Calculations on an Sn_2 cluster adsorbed on the α-cristobalite SiO2(101) surface at a coverage of 4.9 single silanols/nm² (most favorable lying-down configuration) with r²SCAN+rVV10 yield a shortest intracluster Sn–Sn distance of 2.79 angstrom, a distance to the nearest surface O atom of 2.51 angstrom, a Bader net charge on the supported cluster (positive = electron-deficient) of 0.13 e, a ms of the cluster (Hirshfeld, net) of 1.8 μB and an adhesion energy relative to the free cluster frozen in its supported geometry (positive = bound) of 0.62 eV.

With r²SCAN+rVV10, we obtain for ZrO2 in the P21/c phase with Ce/(total cations) = 12.5% and the dopants filling adjacent cation sheets one at a time perpendicular to the polar cell's a axis (fully relaxed Zr28Ce4O64 supercell) a monoclinic angle of 98.6 degrees and a cell volume normalised by the number of cation sites of 35.90 Å^3.

With HSE06 ΔSCF on r²SCAN+rVV10 geometries, we obtain for a C atom (bonded to 2 O and C, and to Si of the surface) of intact adsorbed acetic acid on unpassivated silicon (100) in the p(2×2) tilted-dimer structure (adsorbate coverage of 0.85 per nm²) (remark: not checked against measurements) a ΔEB(C 1s) relative to C coordinated by 2 O and one C in AcOH gas of -3.75 eV.

With RPBE//rev-vdW-DF2, we obtain for CH2OH(a) → HCHO(a) + H(a) on NiSi(111)-Ni/Si an activation energy (Ea) relative to the adsorbed reactant state of 0.45 eV.

Calculations on an O atom (bonded to 2 In, 1 Ga and 1 Zn; 3.70 Å from the defect) at an O vacancy (charge +2; the missing O was bonded to 2 In and 2 Ga; nearest metals Ga at 2.3 Å, In at 2.3 Å, Ga at 2.6 Å, In at 2.6 Å and In at 3.4 Å) in amorphous 4:2:3 indium-gallium-zinc oxide with r²SCAN (remark: such values missed their lab check; a learned potential made the glass; the sign means little, as η is near 1) yield a ¹⁷O NMR quadrupolar coupling parameter C_Q of 2.45 MHz and a quadrupole asymmetry parameter η of 0.93.

Calculations on a B interstitial in TaC (tantalum carbide) (Fm-3m) (lowest-energy site, B coordinated by 3 C and 1 Ta, referenced to α-rhombohedral B) with RPBE on rescaled r²SCAN geometries (remark: not checked against measurements) yield a solution energy without ZPE correction of 3.75 eV.

Calculations on a (110) superlattice of rutile TiO2 and SnO2 (3 and 1 cation planes in turn, stress-free, space group P1, the ideal rutile cell's axes a ≤ b) with r²SCAN+rVV10 (remark: not checked against measurements; the rutile cell can't hold a distortion that may lower it; the cell is polar, so this may be a frozen ferroelectric's response; undoped rutile TiO2 comes out much too soft) yield an ionic polarization calculated from formal charges of 6.0 μC cm⁻².

Calculations on O adatom on fcc Cu(100), one per surface cell (surface cell area 102 Å²) with r²SCAN + Boltzmann transport (remark: this method missed its lab check) yield a non-specularity 1 − p of electron scattering (0 if specular) of 0.374, a Δρ·d per surface, thick-film limit of 4.27 μΩ cm nm, a diffuse electron scattering cross section per defect of 37.6 Å² and an increase in ρt over the clean surface, normalized to 1 defect per nm² of 4.29 μΩ cm nm.

With CCSD(T)//PBE0-D3(BJ), we obtain for the gas-phase reaction ZrCl3(Me-amd) → ZrCl3 + Me-amd (Me-amd: N,N'-dimethylacetamidinato) (remark: not checked against measurements; the program warned about an electronic state) a bond dissociation enthalpy at 298 K of 482.9 kJ mol⁻¹.

With optB88-vdW//rev-vdW-DF2, we obtain for the molybdenum (111) surface with adsorbed SiF (A = 1.2 nm²) an average formation energy per adsorbate at a coverage of 12.5 nm⁻², relative to gas-phase HF, SiH4 and H2 of -2.28 eV.

Calculations on gaseous InHMe (name: hydrido(methyl)indium) with ωB97M-V//ωB97X-D3(BJ) yield an In 5p character of the excess-electron orbital in the relaxed anion of 43 %, an In 5s character of the excess-electron orbital in the relaxed anion of 29 %, a C 2p character of the excess-electron orbital in the relaxed anion of 11 %, a H 1s character of the excess-electron orbital in the relaxed anion of 11 %, a fraction of the relaxed anion's excess-electron orbital outside the occupied free-atom shells of 4 % and an RMS radius of the excess-electron orbital in the relaxed anion of 2.2 angstrom.

Calculations on loss of one H atom from adsorbed CH3CH2CH2CH2 to the surface, forming CH3CH2CH2CH* and H*, on Al-terminated RuAl(100) with harmonic transition-state theory on r²SCAN+rVV10//rev-vdW-DF2 (remark: the same calculation in rev-vdW-DF2 missed its lab check on barriers) yield a log10 k_fwd (s⁻¹) at 200 °C of -5.8, a log10 k_fwd (s⁻¹) at 300 °C of -2.6, a log10 k_fwd (s⁻¹) at 400 °C of -0.2 and a log10(k_rev/s⁻¹) at 300 °C, per site at unit coverages of 5.9.